Calculated properties

## PtCu₃ in No. 25, -1% uniaxial strain along [010]
PET-OMat-S (machine-learned potential) results
average volume per atom: 12.9 Å³ per atom

## CdAuF5 in P-1
PBEsol results
ΔE_f: -1.51 eV atom⁻¹